We ran r2SCAN on tetragonal SrZr4Tc3Bi (P4/nmm, No. 129) and found that its surface energy of the most stable facet and termination is 0.36 J/m^2 and its Φ (lowest-energy face, lowest-energy termination) is 2.22 eV.
We ran r2SCAN on tetragonal Ba3Sr2Sc4NbO13 (P4/mmm, No. 123) and found that its surface energy of the most stable facet and termination is 0.44 J/m^2 and its Φ (lowest-energy face, lowest-energy termination) is 1.18 eV.
We ran r2SCAN on hexagonal Hf11Al3B16 (P-6m2, No. 187) and found that its surface energy of the most stable facet and termination is 1.30 J/m^2, its Φ (lowest-energy face, lowest-energy termination) is 4.07 eV and its plan-view Al share of the lowest-surface-energy plane is 93 %.
When tetragonal Ra2Nb4O7 (I4/mmm, No. 139) is calculated with r2SCAN, the surface energy of the most stable facet and termination is 0.46 J/m^2.
We ran r2SCAN+rVV10 on tetragonal Bi4Cu4O4S5 (I4/mmm, No. 139) and found that its surface energy of the most stable facet and termination is 0.23 J/m^2 and its Φ (lowest-energy face, lowest-energy termination) is 6.34 eV.
When BaRh4Al4 (P4/mmm) is calculated with r2SCAN, the surface energy of the most stable facet and termination is 0.13 J/m^2 and the Φ (lowest-energy face, lowest-energy termination) is 2.39 eV.
When orthorhombic BaSr2La9Cu6N12 (Amm2, No. 38) is calculated with r2SCAN, the surface energy of the most stable facet and termination is 0.52 J/m^2 and the Φ (lowest-energy face, lowest-energy termination) is 1.46 eV.
When BaCaIr4 (P-3m1) is calculated with r2SCAN, the surface energy of the most stable facet and termination is 0.34 J/m^2 and the Φ (lowest-energy face, lowest-energy termination) is 1.41 eV.
When trigonal V10FeAl (P-3m1, No. 164) (element: Al) is calculated with r2SCAN, the surface energy of the most stable facet and termination is 2.38 J/m^2.
When tetragonal CoCu10Si (I4/mmm, No. 139) (element: Si) is calculated with r2SCAN, the surface energy of the most stable facet and termination is 1.86 J/m^2, the Φ (lowest-energy face, lowest-energy termination) is 4.48 eV and the plan-view Si share of the lowest-surface-energy plane is 0.00 %.
When cubic Sc3HgC (Pm-3m, No. 221) is calculated with r2SCAN, the surface energy of the most stable facet and termination is 1.04 J/m^2 and the Φ (lowest-energy face, lowest-energy termination) is 3.13 eV.
We ran r2SCAN on La2ThTa2N6 (I4/mmm) and found that its surface energy of the most stable facet and termination is 1.21 J/m^2.
When tetragonal LaTa2Ru3 (P4/mmm, No. 123) is calculated with PBEsol, the surface energy of the most stable facet and termination is 0.93 J/m^2 and the Φ (lowest-energy face, lowest-energy termination) is 2.15 eV.
When monoclinic SrHf20S12 (P2/m, No. 10) is calculated with r2SCAN, the surface energy of the most stable facet and termination is 0.70 J/m^2 and the Φ (lowest-energy face, lowest-energy termination) is 1.37 eV.
When tetragonal Ba2Ac3AsS4 (I4/mmm, No. 139) is calculated with r2SCAN, the surface energy of the most stable facet and termination is 0.36 J/m^2 and the Φ (lowest-energy face, lowest-energy termination) is 1.22 eV.
We ran r2SCAN on full-Heusler Co2MnSi and found that its surface energy of the most stable facet and termination is 2.26 J/m^2, its Φ (lowest-energy face, lowest-energy termination) is 4.73 eV and its plan-view Si share of the lowest-surface-energy plane is 49 %.